Simulation summary

In4BaO7 (Pmmn, #59); SevenNet-l3i5 (machine-learned potential); Hill-averaged shear modulus GH 21.40 GPa; VRH-averaged elastic modulus E 58.53 GPa; Poisson's ratio νH in the Hill approximation 0.367; polycrystalline P-wave velocity 4.184 km/s; transverse sound velocity vt of the polycrystalline aggregate 1.916 km/s; θD from the mean sound velocity 250.9 K
YMgNaI6 (P312, #149), same cell size and shape as NaMgBiI6; SevenNet-l3i5+D3(BJ) (machine-learned potential); Hill-averaged shear modulus GH 7.39 GPa; VRH-averaged elastic modulus E 19.63 GPa; elastic stiffness constant C11 32.17 GPa; elastic stiffness constant C12 16.39 GPa; elastic stiffness constant C13 12.76 GPa; elastic stiffness constant C33 25.56 GPa
Hf2VPt (P4/mmm); PET-OMAD-S (machine-learned potential); Hill-averaged shear modulus GH 59.78 GPa; VRH-averaged elastic modulus E 158.8 GPa; elastic stiffness constant C11 205.0 GPa; elastic stiffness constant C12 143.0 GPa; elastic stiffness constant C13 118.1 GPa; elastic stiffness constant C33 222.2 GPa
Co3AgCu3 (Imm2); EAM (force field); Hill-averaged shear modulus GH 44.37 GPa; VRH-averaged elastic modulus E 119.5 GPa; Poisson's ratio νH in the Hill approximation 0.346; polycrystalline P-wave velocity 4.576 km/s; transverse sound velocity vt of the polycrystalline aggregate 2.219 km/s; θD from the mean sound velocity 319.8 K
CuTaTe5 (Cmcm, #63); rVV10; Hill-averaged shear modulus GH 10.50 GPa; VRH-averaged elastic modulus E 28.19 GPa; Poisson's ratio νH in the Hill approximation 0.343
VPO5 (C2/c, #15); DFT (r2SCAN); Hill-averaged shear modulus GH 69.11 GPa; VRH-averaged elastic modulus E 165.2 GPa; relative total energy (P4/nmm phase taken as zero) 41.08 meV atom⁻¹; Poisson's ratio νH in the Hill approximation 0.195; polycrystalline P-wave velocity 7.288 km/s
FeScSrBaO6 (F-43m, #216), same cell size and shape as BaSrScTiO6; DFT-PBEsol; Hill-averaged shear modulus GH 67.50 GPa; VRH-averaged elastic modulus E 169.5 GPa; elastic stiffness constant C11 203.1 GPa; elastic stiffness constant C12 72.04 GPa; elastic stiffness constant C44 68.85 GPa; highest spin moment of any atom 2.248 μB
Pt5Ni2RuTi2 (P4/mmm, #123); PET-OMat-S (machine-learned potential); Hill-averaged shear modulus GH 88.22 GPa; VRH-averaged elastic modulus E 232.0 GPa; elastic stiffness constant C11 327.1 GPa; elastic stiffness constant C12 138.9 GPa; elastic stiffness constant C13 158.9 GPa; elastic stiffness constant C33 309.8 GPa
VS2H (R3m, #160), same cell size and shape as NbS2H; r2SCAN+D3(BJ); Hill-averaged shear modulus GH 23.43 GPa; VRH-averaged elastic modulus E 54.54 GPa; elastic stiffness constant C11 125.6 GPa; elastic stiffness constant C12 48.18 GPa; elastic stiffness constant C13 -2.21 GPa
Cd2InFe3 (P4/mmm, #123); SevenNet-l3i5 (machine-learned potential); Hill-averaged shear modulus GH 43.61 GPa; VRH-averaged elastic modulus E 118.2 GPa; elastic stiffness constant C11 185.9 GPa; elastic stiffness constant C12 101.0 GPa; elastic stiffness constant C13 121.3 GPa; elastic stiffness constant C33 164.3 GPa
CdGePBi (I2_12_12_1, #24); PET-OMat-S (machine-learned potential); Hill-averaged shear modulus GH 15.60 GPa; VRH-averaged elastic modulus E 41.73 GPa; Poisson's ratio νH in the Hill approximation 0.337; polycrystalline P-wave velocity 3.236 km/s; transverse sound velocity vt of the polycrystalline aggregate 1.603 km/s; θD from the mean sound velocity 174.2 K
Hf3MgN4 (Pm-3m, #221); PET-OMat-S (machine-learned potential); Hill-averaged shear modulus GH 168.5 GPa; VRH-averaged elastic modulus E 409.9 GPa; elastic stiffness constant C11 507.4 GPa; elastic stiffness constant C12 107.0 GPa; elastic stiffness constant C44 150.2 GPa; Poisson's ratio νH in the Hill approximation 0.216
BiZrTi (P4/nmm, #129); PET-OMat-S (machine-learned potential) (remark: doubtful: the cell is unstable against strain in DFT); Hill-averaged shear modulus GH 20.03 GPa; VRH-averaged elastic modulus E 55.43 GPa; elastic stiffness constant C11 92.79 GPa; elastic stiffness constant C12 81.21 GPa; elastic stiffness constant C13 45.68 GPa; elastic stiffness constant C33 195.2 GPa
ordered Mg0.8Zn0.2S (R3m, #160); PET-OMAD-S (machine-learned potential); Hill-averaged shear modulus GH 19.30 GPa; VRH-averaged elastic modulus E 52.19 GPa; elastic stiffness constant C11 90.90 GPa; elastic stiffness constant C12 45.08 GPa; elastic stiffness constant C13 39.86 GPa; elastic stiffness constant C33 99.43 GPa
ordered Hf0.5Ti0.5RuN (Pm, #6); SevenNet-l3i5 (machine-learned potential); Hill-averaged shear modulus GH 63.22 GPa; VRH-averaged elastic modulus E 174.0 GPa; Poisson's ratio νH in the Hill approximation 0.376; polycrystalline P-wave velocity 5.575 km/s; transverse sound velocity vt of the polycrystalline aggregate 2.485 km/s; θD from the mean sound velocity 361.2 K
AlCuMg2S4 (I-42m, #121); MACE-MPA-0 (machine-learned potential); Hill-averaged shear modulus GH 23.54 GPa; VRH-averaged elastic modulus E 62.76 GPa; elastic stiffness constant C11 79.47 GPa; elastic stiffness constant C12 53.14 GPa; elastic stiffness constant C13 53.80 GPa; elastic stiffness constant C33 84.81 GPa